DFT results

In4ZnON4 (Cmc21) | r2SCAN+rVV10 | elastic shear modulus 51 GPa | modulus of elasticity in tension 136 GPa
Sr4Sb2Te (I-42d) | r2SCAN+rVV10 | elastic shear modulus 23 GPa | modulus of elasticity in tension 57 GPa
LaBO3 (lanthanum borate) (Pmma) | r²SCAN | elastic shear modulus 52 GPa | modulus of elasticity in tension 136 GPa
W3Bi17O33 (P1) | r2SCAN+U | elastic shear modulus 26 GPa | modulus of elasticity in tension 65 GPa
PtSbSe (P213) | r2SCAN+rVV10 | elastic shear modulus 43 GPa | modulus of elasticity in tension 114 GPa
Hf2B2C (R-3m) | r²SCAN | elastic shear modulus 222 GPa | modulus of elasticity in tension 512 GPa
MoTiC2 (P63/mmc) | r²SCAN | elastic shear modulus 222 GPa | modulus of elasticity in tension 538 GPa
Hf2InP (P63/mmc) | r²SCAN | elastic shear modulus 61 GPa | modulus of elasticity in tension 155 GPa
Tc2SrGe2 (Imma) | r²SCAN | elastic shear modulus 67 GPa | modulus of elasticity in tension 161 GPa
GeO2 (germania) (Pbca) | r²SCAN | elastic shear modulus 130 GPa | modulus of elasticity in tension 329 GPa; vs experiment: GeO2 (amorphous): shear modulus = 18 GPa; GeO2 (amorphous, vitreous): Young's modulus = 45 GPa (77 K)
MoTlF4 (P21/c) | r²SCAN | elastic shear modulus 10 GPa | modulus of elasticity in tension 26 GPa
MgHgO2 (R-3m) | r²SCAN | elastic shear modulus 29 GPa | modulus of elasticity in tension 81 GPa
TlCu2VTe4 (Cc) | r2SCAN+rVV10 | elastic shear modulus 9 GPa | modulus of elasticity in tension 24 GPa
A7 antimony | r2SCAN+rVV10 | elastic shear modulus 29 GPa | modulus of elasticity in tension 70 GPa; vs experiment: shear modulus = 19.719 GPa (wire), Young's modulus = 77.9 GPa (298 K)
ZrY6N7 (R-3) | r²SCAN | elastic shear modulus 137 GPa | modulus of elasticity in tension 328 GPa
ordered W0.5Mo0.5I2 (Cmc21) | r²SCAN | elastic shear modulus 7 GPa | modulus of elasticity in tension 16 GPa
HfW2N4 (Pnnm) | r²SCAN | elastic shear modulus 191 GPa | modulus of elasticity in tension 466 GPa
Ti4Cu3Na5O12 (C2/m) | r2SCAN+U | elastic shear modulus 56 GPa | modulus of elasticity in tension 144 GPa
Nb5Be2Si (I4/mcm) | GGA-PBEsol | elastic shear modulus 93 GPa | modulus of elasticity in tension 239 GPa
CaPd3O6 (Cmmm) | r²SCAN | elastic shear modulus 69 GPa | modulus of elasticity in tension 184 GPa
UCoCs2O6 (Immm) | r2SCAN+U | elastic shear modulus 18 GPa | modulus of elasticity in tension 44 GPa
LaSrSe2 (P4/mmm) | r²SCAN | elastic shear modulus 35 GPa | modulus of elasticity in tension 87 GPa
SiO2 (silicon dioxide) (R-3c) | r²SCAN | elastic shear modulus 87 GPa | modulus of elasticity in tension 214 GPa; vs experiment: SiO2 (amorphous, fused quartz): shear modulus = 31.2 GPa (298 K); SiO2 (amorphous, vitreous): Young's modulus = 73 GPa (298 K)
Be2B2O5 (Cm) | r²SCAN | elastic shear modulus 145 GPa | modulus of elasticity in tension 348 GPa